Computed values

zinc-blende ZnSe [F-43m], Sb on Zn's site, charge +1 by r2SCAN -> distance from Sb to Se (the 4 nearest Se) 2.75 Å, stretching force constant between Sb and Se (the 4 nearest Se) 4.1 eV/Å²